Compound  Symmetry  Case  Theory  Result
Ge2C  I41/amd, #141  (110) face, 7.4 Å thin film  DFT (r2SCAN)  mean distance to the nearest neighbour 1.935 Å; distance between the film's outermost nuclei 6.188 Å; shortest distance between two atoms 1.837 Å
Sn2SSe  Pmc21  sheet, 2 layers  r²SCAN+rVV10  mean distance to the nearest neighbour 2.649 Å; height between the outermost atoms 8.615 Å; mean spacing of the layers 5.681 Å
Rb2NbCl6  Fm-3m, #225  (111) face, 17.2 Å thin film  DFT (r2SCAN)  mean distance to the nearest neighbour 2.659 Å; distance between the film's outermost nuclei 14.43 Å; shortest distance between two atoms 2.410 Å
SrCuMnSe3  Cmcm  (110) surface, 7.5 Å film  DFT (r2SCAN)  mean distance to the nearest neighbour 2.500 Å; distance between the film's outermost nuclei 6.924 Å; shortest distance between two atoms 2.289 Å